DFT-r2SCAN predicts that the hafnium tantalum silicide HfTaSi$_2$ (space group P4/mmm) has a volume per atom of 16.1 Å³ per atom.
DFT-r2SCAN predicts that GaB$_2$P$_2$Sb (space group P3m1) (at 10 GPa) has a volume per atom of 15.4 Å³ per atom.
DFT-HSE06 gives intermetallic IrCu$_3$ (space group P6$_3$/mmc) a volume per atom of 12.5 Å³ per atom.
r2SCAN+D3(BJ) predicts that AsTe$_2$ (space group P2$_1$) has a volume per atom of 30.5 Å³ per atom.